## Cs₂AuCuO₂ (cesium gold copper oxide) in C2/m, No. 12
PBEsol results
volume: 27.4 Å³/atom